Simulation summary

With r2SCAN, we obtain for an O atom (bonded to 2 In and 2 Zn; 3.39 Å from the defect) at interstitial H (charge +1; as a hydroxyl; nearest metals Ga at 2.3 Å, Zn at 2.6 Å, In at 2.6 Å, Zn at 3.1 Å and Zn at 3.4 Å) in a-InGaZnO4 (low density, 5.24 g/cc) (remark: such values missed their lab check; a learned potential made the glass) a ¹⁷O quadrupole coupling C_Q (eQV_zz/h) of 1.83 MHz and a η_Q of 0.55.